DFT results

* Cu2Be3O5 [I-4m2], (100) surface: r2SCAN+U (remark: may be polar) surface energy 1.51 J/m²
* high-temperature barium metasilicate: r²SCAN mean atomic volume 16.1 Å3/atom
* cadmium orthosilicate (Cd$_2$SiO$_4$) [Pnma, #62], neutral missing Cd atom (v$_{\mathrm{Cd}}$): r²SCAN change in net magnetic moment per vacancy 1.94 Bohr magnetons
* CeThO$_4$ [I4$_1$/amd, #141]: r2SCAN+rVV10 crystallographic density D$_x$ 8.67 g cm⁻³, ΔE vs. competing phases 8 meV atom⁻¹, E$_{coh}$ 7.68 eV per atom